First-principles data

Calculations on BaSrPd4In2 (P-6m2) with r²SCAN yield an imaginary part of the interband dielectric function at 3 eV of 6.4 and an imaginary part of the interband dielectric function at 5 eV of 4.3.
With r²SCAN, we obtain for In4Ir2Y3 (P-6, No. 174) an imaginary part of the interband dielectric function at 3 eV of 13 and an imaginary part of the interband dielectric function at 5 eV of 7.9.
Calculations on Y6As2PSe3 (C2/m, No. 12) with r²SCAN yield an imaginary part of the interband dielectric function at 3 eV of 5.7 and an imaginary part of the interband dielectric function at 5 eV of 8.1.
With r²SCAN, we obtain for Fe2LaB2 (I4/mmm, No. 139) an imaginary part of the interband dielectric function at 0.5 eV of 67, an imaginary part of the interband dielectric function at 0.75 eV of 40, an imaginary part of the interband dielectric function at 1 eV of 21, an imaginary part of the interband dielectric function at 1.25 eV of 20, an imaginary part of the interband dielectric function at 1.5 eV of 18 and an imaginary part of the interband dielectric function at 2 eV of 13.
With r²SCAN, we obtain for CrSi (P213, No. 198) an imaginary part of the interband dielectric function at 0.5 eV of 46, an imaginary part of the interband dielectric function at 0.75 eV of 34, an imaginary part of the interband dielectric function at 1 eV of 28, an imaginary part of the interband dielectric function at 1.25 eV of 23, an imaginary part of the interband dielectric function at 1.5 eV of 22 and an imaginary part of the interband dielectric function at 2 eV of 19.
With r²SCAN, we obtain for GaInPd2Ba (P4/nmm, No. 129) an imaginary part of the interband dielectric function at 0.5 eV of 80, an imaginary part of the interband dielectric function at 0.75 eV of 53, an imaginary part of the interband dielectric function at 1 eV of 40, an imaginary part of the interband dielectric function at 1.25 eV of 27, an imaginary part of the interband dielectric function at 1.5 eV of 20 and an imaginary part of the interband dielectric function at 2 eV of 12.
Calculations on Rh2GeAs (P21/m, No. 11) with r²SCAN yield an imaginary part of the interband dielectric function at 0.5 eV of 8.3, an imaginary part of the interband dielectric function at 0.75 eV of 12, an imaginary part of the interband dielectric function at 1 eV of 14, an imaginary part of the interband dielectric function at 1.25 eV of 17, an imaginary part of the interband dielectric function at 1.5 eV of 18 and an imaginary part of the interband dielectric function at 2 eV of 24.
Calculations on AuAg2Sc (I-4m2, No. 119) with r²SCAN yield an imaginary part of the interband dielectric function at 3 eV of 9.5 and an imaginary part of the interband dielectric function at 5 eV of 7.8.
With r²SCAN, we obtain for Co4SrSi6 (I-42m, No. 121) an imaginary part of the interband dielectric function at 3 eV of 19 and an imaginary part of the interband dielectric function at 5 eV of 11.
Calculations on InAu2Pd5Ca2 (P4/mbm, No. 127) with r²SCAN yield an imaginary part of the interband dielectric function at 3 eV of 10 and an imaginary part of the interband dielectric function at 5 eV of 5.4.
With r²SCAN, we obtain for SnIn5Sr6 (Cmmm, No. 65) an imaginary part of the interband dielectric function at 3 eV of 5.9 and an imaginary part of the interband dielectric function at 5 eV of 4.5.
Calculations on PtPd6Ge (Cmmm, No. 65) with r²SCAN yield an imaginary part of the interband dielectric function at 3 eV of 13 and an imaginary part of the interband dielectric function at 5 eV of 5.7.
Calculations on In2Ag5 (Cccm, No. 66) with r²SCAN yield an imaginary part of the interband dielectric function at 3 eV of 4.2 and an imaginary part of the interband dielectric function at 5 eV of 3.4.
With r²SCAN, we obtain for In3Ag3Zr2 (Pmmm, No. 47) an imaginary part of the interband dielectric function at 0.5 eV of 69, an imaginary part of the interband dielectric function at 0.75 eV of 35, an imaginary part of the interband dielectric function at 1 eV of 27, an imaginary part of the interband dielectric function at 1.25 eV of 17, an imaginary part of the interband dielectric function at 1.5 eV of 13 and an imaginary part of the interband dielectric function at 2 eV of 13.
Calculations on Cu2Ge (P-62m, No. 189) with r²SCAN yield an imaginary part of the interband dielectric function at 3 eV of 16 and an imaginary part of the interband dielectric function at 5 eV of 7.8.
With r²SCAN, we obtain for AlCr6Si (Pm-3, No. 200) an imaginary part of the interband dielectric function at 3 eV of 24 and an imaginary part of the interband dielectric function at 5 eV of 9.9.
With r²SCAN, we obtain for InCuPtPd (F-43m, No. 216) an imaginary part of the interband dielectric function at 3 eV of 7.8 and an imaginary part of the interband dielectric function at 5 eV of 6.4.
Calculations on InTaRu2 (P4/mmm, No. 123) with r²SCAN yield an imaginary part of the interband dielectric function at 0.5 eV of 19, an imaginary part of the interband dielectric function at 0.75 eV of 14, an imaginary part of the interband dielectric function at 1 eV of 13, an imaginary part of the interband dielectric function at 1.25 eV of 16, an imaginary part of the interband dielectric function at 1.5 eV of 20 and an imaginary part of the interband dielectric function at 2 eV of 23.
Calculations on SnZrNiS3 (Cmcm, No. 63) with r2SCAN+rVV10 yield an imaginary part of the interband dielectric function at 3 eV of 11 and an imaginary part of the interband dielectric function at 5 eV of 9.3.
With r2SCAN+rVV10, we obtain for SnTiS2 (P3m1, No. 156) an imaginary part of the interband dielectric function at 0.5 eV of 28, an imaginary part of the interband dielectric function at 0.75 eV of 29, an imaginary part of the interband dielectric function at 1 eV of 14, an imaginary part of the interband dielectric function at 1.25 eV of 15, an imaginary part of the interband dielectric function at 1.5 eV of 15 and an imaginary part of the interband dielectric function at 2 eV of 11.
Calculations on Zn5NiZr (P4/mmm, No. 123) with r²SCAN yield an imaginary part of the interband dielectric function at 0.5 eV of 64, an imaginary part of the interband dielectric function at 0.75 eV of 37, an imaginary part of the interband dielectric function at 1 eV of 23, an imaginary part of the interband dielectric function at 1.25 eV of 22, an imaginary part of the interband dielectric function at 1.5 eV of 18 and an imaginary part of the interband dielectric function at 2 eV of 12.
With r²SCAN, we obtain for SnRh2Ce (Amm2, No. 38) an imaginary part of the interband dielectric function at 0.5 eV of 21, an imaginary part of the interband dielectric function at 0.75 eV of 29, an imaginary part of the interband dielectric function at 1 eV of 39, an imaginary part of the interband dielectric function at 1.25 eV of 33, an imaginary part of the interband dielectric function at 1.5 eV of 27 and an imaginary part of the interband dielectric function at 2 eV of 30.
Calculations on InZn3Hf4 (Pmmm, No. 47) with r²SCAN yield an imaginary part of the interband dielectric function at 0.5 eV of 54, an imaginary part of the interband dielectric function at 0.75 eV of 48, an imaginary part of the interband dielectric function at 1 eV of 39, an imaginary part of the interband dielectric function at 1.25 eV of 25, an imaginary part of the interband dielectric function at 1.5 eV of 20 and an imaginary part of the interband dielectric function at 2 eV of 16.
With r²SCAN, we obtain for Ni4Co3Cr (I4/mmm, No. 139) an imaginary part of the interband dielectric function at 3 eV of 18 and an imaginary part of the interband dielectric function at 5 eV of 4.7.